First-principles data

Formula & Symmetry & Case & Functional & Result \\
\hline
AlVO4 (aluminium vanadate) & I-4 & temperature: 1200 & PET-MAD & linear thermal expansivity α averaged over 300–1200 K in MD with a foundation potential -11.9 10⁻⁶/K; thermal expansion anisotropy (max − min over the cell axes) from 300 K to 1200 K in MD with a universal interatomic potential 0.9 10⁻⁶/K \\
Mn2F7 & C2 & - & HISS & calculated HISS band gap 4.26 eV; calculated difference between the lowest direct and fundamental band gaps (E_dir − Eg) in HISS 0.01 eV \\
LaAg2 & P6/mmm & - & r2SCAN & heat of formation -0.29 eV/atom \\
YMnSi & P4/nmm & - & r2SCAN & magnetic moment 0.00 Bohr magnetons per atom \\
CsGeCl3 (cesium germanium trichloride) & Pm & - & HSEsol & magnetic moment 0.00 Bohr magnetons per atom \\
Ta5V7B8 & Amm2 & - & r2SCAN & mean atomic volume 11.0 A^3/atom \\
TiMnRh4Al2 & P4/mmm & - & r2SCAN+rVV10 & ρ 8.63 g/cm³; E_coh 5.89 eV/atom; D(EF) 0.232 per eV per atom \\
La5Mg3 & Cmmm & - & PBE & mean atomic volume 32.8 A^3/atom \\